Calculated properties

Compound & Space group & Case & Method & Remark & Surface energy [J/m2] \\
\hline
Ga3O3(PO4) & R3m & (31-42) face & r²SCAN & may be polar & 1.55 \\
Ti2P & Pnma & (001) surface & r²SCAN & - & 2.09 \\
AgAlGeSe4 & I-4 & (001) surface & r2SCAN+rVV10 & - & 0.69 \\
(110)-oriented antiperovskite Sc3TlC surface & - & - & r²SCAN & - & 1.82 \\
(100)-oriented La5Hg2 surface & C2/c & - & r²SCAN & - & 0.81 \\
Cd2Ta2O7 (cadmium pyrotantalate) & Fd-3m & (111) face & r²SCAN & - & 1.38 \\
(101)-oriented Ba2PdGa7 surface & P-4m2 & - & r²SCAN & - & 0.86 \\
Nb4Fe4Si7 & I4/mmm & (310) surface & r²SCAN & - & 2.41 \\
(001)-oriented La6CoHg2 surface & Amm2 & without spin polarization & r²SCAN & - & 0.77 \\
(10-17)-oriented Ta2Fe3Ge surface & R-3m & - & r²SCAN & - & 2.68 \\
(111)-oriented MgPt2 surface & Fd-3m & - & r²SCAN & - & 1.34 \\
cyclododecasulfur (sulfur) & - & (001) face & r2SCAN+rVV10 & - & 0.14 \\
(20-1)-oriented Ga2Ti7O6 surface & C2/m & - & r²SCAN & - & 1.21 \\
(010)-oriented olivine-type NaTmGeO4 surface & - & - & r²SCAN & may be polar & 1.35 \\
(111)-oriented Bi5Se8 surface & F-43m & - & r2SCAN+rVV10 & - & 0.30 \\
(105)-oriented Zr2Ag3 surface & P4/nmm & - & r²SCAN & - & 1.56 \\
(201)-oriented Ba3In2P4 surface & C2/c & - & r2SCAN+rVV10 & - & 0.68 \\
(211)-oriented Ta3Si2 surface & P4/mbm & - & r2SCAN+rVV10 & - & 2.42 \\
(10-1)-oriented Mg4Au2In5 surface & P2/m & - & r²SCAN & - & 0.61 \\
(11-20)-oriented Mg3OsO6 surface & R-3 & - & r²SCAN & - & 1.14 \\
(103)-oriented Ti5Nb3 surface & P4/mmm & - & GGA-PBEsol & - & 2.05 \\
Bi3ScS6 & P21/m & (20-1) surface & r2SCAN+rVV10 & - & 0.43 \\
(110)-oriented rutile-type iridium oxide surface & - & - & r²SCAN & - & 1.78 \\
(01-15)-oriented Ca3PbSe4 surface & R-3m & - & r²SCAN & - & 0.46 \\
(010)-oriented Cu2Al surface & Cmcm & - & r²SCAN & - & 1.25 \\
(101)-oriented Sr4Cd3Tl surface & I4/mmm & - & r²SCAN & - & 0.62 \\
(10-12)-oriented BiTa7O19 surface & P-6c2 & - & r²SCAN & - & 1.22 \\
TaMn2Pd9 & I4/mmm & (114) surface & r²SCAN & - & 1.72 \\
(301)-oriented TaMo2B2 surface & P4/mbm & - & r²SCAN & - & 2.97 \\
RbO3 & P21/c & (001) surface & r²SCAN & may be polar & 0.09 \\
4H-SrMnO3 & P63/mmc & (11-20) surface & r2SCAN+U & - & 1.30 \\
MgCd3S4 & P-43m & (100) surface & r2SCAN+rVV10 & - & 0.77 \\